Calculated properties

We ran r²SCAN on an oxygen vacancy in monoclinic zirconia (charge state 0, at the O site coordinated by 4 Zr at 2.15–2.27 Å) (remark: such values missed their lab check) and found that its initial-state O 1s ΔBE referenced to the defect-free host (1 atom, distance to defect center 2.5 Å, algebraic minimum over 2 nonequivalent sites at that distance) is 0.08 eV, its initial-state chemical shift of the oxygen 1s binding energy, referenced to the perfect lattice, for the atom with the higher value of 2 distinct kinds lying 2.5 Å from the centre of the defect is 0.18 eV, its initial-state O 1s BE shift vs. the perfect crystal (avg. of 2 atoms, 2.6 Å from defect center) is 0.10 eV, its defect-induced change in the 1s binding energy of one oxygen atom 2.7 Å from the center of the defect (initial-state model, relative to the perfect crystal) is 0.05 eV, its defect-induced change in the 1s binding energy of one oxygen atom 2.9 Å from the center of the defect (initial-state model, relative to the perfect crystal) is -0.01 eV and its initial-state O 1s BE shift vs. the perfect crystal (avg. of 2 atoms, 3.0 Å from defect center) is 0.03 eV.
When the gas-phase ion-pair formation e⁻ + ReO2F → ReOF⁺ + O⁻ + e⁻ is calculated with ωB97M-V//ωB97X-D3(BJ) (remark: not checked against measurements), the thermochemical threshold at 0 K is 14.52 eV.
When the gas-phase reaction Al(hfac)Cl2 → Al(CF3C(O)CHCO)Cl2 + CF3 (hfac: hexafluoroacetylacetonate) is calculated with r2SCAN-D4//PBE0-D3(BJ) (remark: not checked against measurements), the reaction enthalpy at 298 K is 365.2 kJ mol⁻¹.
We ran transition-state theory on rev-vdW-DF2//r2SCAN+rVV10 on the reaction [C2H5O]* + Ru(EtCp)2 → EtCp* + [C2H5O]Ru(EtCp) (Ru(EtCp)2 = bis(ethylcyclopentadienyl)ruthenium) at a full inhibitor layer of ethanol (bound by EtOH + OH* → C2H5O* + H2O; 5.9 per nm²) on amorphous HfO<sub>2</sub> surface with an OH density of 6.7 nm⁻² (supercell area 1.19 nm², p<sub>gas</sub> = 10 Pa) (remark: not checked against measurements; an inhibitor lifts off the surface, over an unknown barrier; from a constrained structure, not a true saddle; one patch of a glass that a learned potential made; the final products' energy is unknown; with estimated vibrations) and found that its log10 of the site-normalised net rate (s⁻¹) at 150 °C, parallel reactions not considered is -51.0, its log10 of the site-normalised net rate (s⁻¹) at 250 °C, parallel reactions not considered is -41.6 and its log10 of the site-normalised net rate (s⁻¹) at 350 °C, parallel reactions not considered is -35.2.
When a shorted thin-film capacitor of wurtzite-structured Al<sub>0.75</sub>Y<sub>0.25</sub>N(0001) with Nb-terminated NbN(111) as top and bottom electrodes (t = 8 cation layers, cation-ordered alloy (minority species in zigzag chains), NbN (B1) strained to lattice-match the film, abrupt monodomain model, P directed toward this interface) is calculated with r2SCAN+rVV10 (remark: not checked against measurements; the electrode is strained by up to 7.4%; an electrode reconstructed), the film–electrode spacing, measured from the outermost cations to the first electrode plane is 2.54 Å, the rumpling of the electrode's first atomic plane is 0.14 Å, the net Bader charge on the half of the electrode adjacent to the interface is -1.15 e/nm², the average atoms-in-molecules (AIM) charge q(N) of the film's outermost nitrogen is -2.28 e and the maximum vertical offset Δz of the film's N from its outermost cations (positive toward the electrode) is 0.03 Å.
We ran r²SCAN on a Zn atom (bonded to 4 O; 2.63 Å from the defect) at an O vacancy holding one H (charge -1; as H on metal; the missing O was bonded to 2 In and 1 Ga; nearest metals Zn at 1.5 Å, In at 1.9 Å, Zn at 2.1 Å, Zn at 2.6 Å and Ga at 3.0 Å) in non-crystalline InGaZnO<sub>4</sub> formed by cooling at 270 kelvin per picosecond (remark: not checked against measurements; a learned potential made the glass; metals trap two of the electrons, and in HSE06 such forms are almost never as stable as charge +1; includes a lasting rearrangement of the glass; without the cell's charged background, about 0.2 eV higher per unit of positive charge; with the core hole its sign may differ) and found that its initial-state Zn 1s core-level binding energy shift relative to the Zn average in the defect-free film is 0.40 eV and its initial-state Zn 1s core-level shift (CLS) from the same atom's binding energy in the pristine structure is 0.34 eV.
We ran rev-vdW-DF2 with spin-orbit coupling on an R-type WSe<sub>2</sub> homobilayer with AbA BcB stacking (P<sub>⊥</sub> = 0.5 GPa, sites bottom → top, anions uppercase) (remark: not checked against measurements) and found that its vacuum-aligned VBM at K (upper-side vacuum) is -5.087 eV, its layer 1 contribution to the VBM (layers counted from the bottom) is 1 %, its layer 2 contribution to the VBM (layers counted from the bottom) is 99 %, its conduction-band minimum (CBM) located 0.56 of the way from Γ to K, measured from the upper-surface vacuum level is -4.019 eV, its layer 1 character of the conduction-band minimum (bottom layer = 1) is 61 % and its layer 2 character of the conduction-band minimum (bottom layer = 1) is 39 %.
We ran LAK on r2SCAN geometries on a Ga atom (bonded to 4 O at 1.81 to 1.89 Å) in amorphous In-Ga-Zn-O (In:Ga:Zn = 2:1:2) (melt-quench model no. 1, without defects) (remark: such values missed their lab check; a learned potential made the glass) and found that its gallium-71 quadrupolar coupling C_Q is 12.4 MHz.
When the reaction in water with H<sub>2</sub>O and Sn(OH)<sub>3</sub>(OSnF(OH)<sub>2</sub>) as reactants and SnF(OH)<sub>3</sub> and Sn(OH)<sub>4</sub> as products (in pure water, 1 M undissociated molecules, continuum solvation only) is calculated with ωB97M-V/C-PCM//B3LYP-D4 (remark: checked against only a few measurements), the free energy of reaction ΔG<sub>r</sub> (T = 25 °C) is -5.7 kJ mol⁻¹.
When the gas-phase reaction AlH2(acac) → AlH2 + acac (acac: acetylacetonate) is calculated with ωB97M(2)//PBE0-D3(BJ) (remark: not checked against measurements), the reaction enthalpy at 298 K is 574.8 kJ mol⁻¹.
When a surface Ru atom (bonded to 6 Al and 4 Ru, and to Cl and In of the adsorbate; 0.1 Å above the adsorbate-free surface's top heavy atom) beside reacted InCl3 (split into ClIn (on Ru) and 2 × Cl (on Al and Ru)) on clean (110) surface of RuAl (coverage 1.00 × 10¹⁴ cm⁻²) is calculated with PBEsol ΔSCF on r2SCAN+rVV10 geometries (remark: its lab check passed, but had no case like this; its calibration, in a metal, may not carry over; other products may be lower), the Fermi-referenced Ru 3d5/2 XPS binding energy calibrated to a single measured peak is 278.82 eV.
We ran r2SCAN+rVV10//rev-vdW-DF2 on MoH2Cp2 adsorbed on Si-terminated tetragonal MoSi2(112) (remark: the same calculation in rev-vdW-DF2 missed its lab check; some starts fell apart, so it may be short-lived) and found that its E<sub>ad</sub> (negative = bound) is -1.46 eV and its E<sub>form</sub> (ref. Mo(s), CH<sub>4</sub>(g), H<sub>2</sub>(g)) is 11.72 eV.
We ran r2SCAN on HSE06 geometries on a defect pair of nitrogen incorporated on the oxygen sublattice and nitrogen incorporated on the oxygen sublattice in bixbyite indium oxide [Ia-3] (charge +1, spin 1/2, about C2 symmetry, nucleus: O with 4 In at 2.16 to 2.22 Å, 3.44 Å from the atom with the most spin, mean of 2 alike) (remark: in a test radical the isotropic part was over 25% off the all-electron value) and found that its ¹⁷O isotropic hyperfine coupling constant is 2.40 MHz and its axial component of the ¹⁷O hyperfine tensor, (A∥ − A<sub>iso</sub>)/2 is 0.56 MHz.
We ran harmonic transition-state theory on rev-vdW-DF2 on the loss of the CH<sub>3</sub>CH(CH<sub>2</sub>)CH<sub>3</sub> ligand from adsorbed Al(CH<sub>3</sub>CH(CH<sub>2</sub>)CH<sub>3</sub>)(Cp) to form surface-bound Al(Cp) and CH<sub>3</sub>CH(CH<sub>2</sub>)CH<sub>3</sub> species on Al/Co-terminated CoAl(110) (remark: this method missed its lab check on barriers; the program warned about an electronic state; a much lower path may exist) and found that its log₁₀ of the forward rate constant k<sub>f</sub> (s⁻¹) at 200 °C is -2.6, its log₁₀ of the forward rate constant k<sub>f</sub> (s⁻¹) at 300 °C is 0.3 and its log₁₀ of the forward rate constant k<sub>f</sub> (s⁻¹) at 400 °C is 2.4.
We ran rev-vdW-DF2//r2SCAN+rVV10 on HfCl<sub>4</sub> adsorbed on GaN(10-10) with one OH on each top Ga and one H on each top N (intact molecule, surface coverage 1.01 nm^-2) (remark: not checked against measurements) and found that its energy of adsorption, negative when adsorption is favorable is -2.13 eV.
When interstitial H in wurtzite BeO [P63mc] (in the lowest form on its migration path) is calculated with HSE (remark: not checked against measurements), the lowest eigenvalue of the elastic dipole tensor in charge state -1, with the Fermi level at the VBM (positive for lattice expansion) is 8.3 eV, the intermediate principal value of the force dipole tensor (elastic dipole, positive for dilation of the crystal) in the -1 charge state, E<sub>F</sub> at the valence band top is 10.0 eV and the largest eigenvalue of the defect force-dipole tensor at charge -1, with the Fermi level at the valence band edge (positive when the defect expands the lattice) is 10.0 eV.
We ran ωB97M-V/SMD//B3LYP-D4 on the aqueous cleavage of the Sn-O bond of Sn(OH)3-OZn(OH)(H2O)2 (a cluster model of an oxide of In, Ga, Zn or Sn, such as IGZO or ITO) by acid hydrolysis with H3O⁺ (3 further explicit waters, etchant at 1 mol/L, hydrolysis) (remark: this method missed its lab check; the metal has fewer neighbors than in many solids, so may react far more easily than its film; the metal may hold too few waters; ωB97M-V's barriers on metals are below measured ones; forms with a further bridge, which can be much lower, were left out) and found that its overall free-energy barrier ΔG‡ (25 °C, largest climb from the reactants or any earlier minimum) is 76.1 kJ mol⁻¹ and its log10 k (Eyring, per bond, k in s⁻¹, 25 °C, 1 M etchant) is -0.5.
We ran ωB97M-V//ωB97X-D3(BJ) on the gas-phase dissociative electron attachment e⁻ + SnMe(OMe) → SnMe + OCH3⁻ (remark: not checked against measurements) and found that its thermochemical threshold at 0 K is 1.85 eV.
We ran ωB97M-V/SMD//B3LYP-D4 on TS3 of the aqueous Si(NH<sub>2</sub>)<sub>2</sub>F-NHSiH<sub>3</sub> + HF reaction (Si–N cleavage, cluster model of SiN_x) (6 further explicit waters, etchant at 1 mol/L, associative path; at this point: H transfer) and found that its Wiberg bond index (WBI) for the Si-N bond to the departing group is 0.66, its IAO partial charge of the central Si is 1.83 e and its leaving-nitrogen IAO charge is -1.20 e.
When anatase TiO2 with 2 V for Ti and 2 N for O in 8 formula units (lowest arrangement found, stress-free, space group P21) is calculated with r2SCAN+rVV10 (remark: not checked against measurements), the average Ti–ligand bond length is 1.944 Å, the minimum bond length around Ti is 1.878 Å, the Ti effective coordination number is 5.8, the maximum displacement of titanium atoms from their ideal sites is 0.12 Å, the average V–ligand bond length is 1.814 Å and the minimum bond length around V is 1.657 Å.
We ran r2SCAN-D4//ωB97X-D3(BJ) on the gas-phase dissociative electron attachment e⁻ + SiMe2(tBu) → SiMe2⁻ + tBu (remark: not checked against measurements) and found that its thermochemical threshold at 0 K is 1.64 eV.
We ran binary-encounter-Bethe (BEB) theory on Hartree-Fock orbitals with an ωB97M-V threshold on gaseous AsCl (name: arsenic monochloride) (remark: not checked against measurements) and found that its Maxwellian EII rate coefficient at kT_e = 2 eV is 3.7e-16 m³/s, its Maxwellian EII rate coefficient at kT_e = 3 eV is 2.5e-15 m³/s, its Maxwellian EII rate coefficient at kT_e = 5 eV is 1.4e-14 m³/s and its Maxwellian EII rate coefficient at kT_e = 10 eV is 6.1e-14 m³/s.
When an isolated pair of neutral Be and Pt atoms (lowest electronic state found, relative to the separate atoms) is calculated with scalar-relativistic PBE0 (remark: not checked against measurements), the pair interaction energy at an interatomic distance of 0.15 Å is 9052.0 eV, the pair interaction energy at an interatomic distance of 0.2 Å is 4995.9 eV, the pair interaction energy at an interatomic distance of 0.25 Å is 3059.6 eV, the pair interaction energy at an interatomic distance of 0.3 Å is 2009.7 eV, the pair interaction energy at an interatomic distance of 0.35 Å is 1370.5 eV and the pair interaction energy at an interatomic distance of 0.4 Å is 956.9 eV.
We ran harmonic transition-state theory on optB88-vdW//rev-vdW-DF2 on the reaction Ru(acac)2(CO)2* + O* → Ru(CH3C(O)CHC(CH2)O)(acac)(CO)2* + OH* on Ru(10-15) (acac: acetylacetonate) (remark: the same calculation in rev-vdW-DF2 missed its lab check on barriers; a lower path, on which other bonds change too, may exist) and found that its common logarithm of the rate constant of the forward reaction in s⁻¹ per site, at 200 °C and unit coverages is -1.5, its common logarithm of the rate constant of the forward reaction in s⁻¹ per site, at 300 °C and unit coverages is 0.9, its common logarithm of the rate constant of the forward reaction in s⁻¹ per site, at 400 °C and unit coverages is 2.6 and its log10 of the reverse reaction rate per site in s⁻¹ at unit coverages and 300 °C is -13.3.